Simulation summary

With r²SCAN+rVV10, we obtain for the (100) surface of Ag2GeSeS2 (space group Cmc21) a specific surface energy of 0.3 J m⁻².
Calculations on the (011) surface of Mo2Ti3Si3 (space group Amm2) with r2SCAN yield a specific surface energy of 2.3 J m⁻².
With r²SCAN+rVV10, we obtain for the (100) surface of Sn5Se6 (space group C2/m) a specific surface energy of 0.3 J m⁻².
Calculations on the (20-21) surface of CaZnOS (calcium zinc oxysulfide) (space group P63mc) with r2SCAN (remark: may be polar) yield a specific surface energy of 0.8 J m⁻².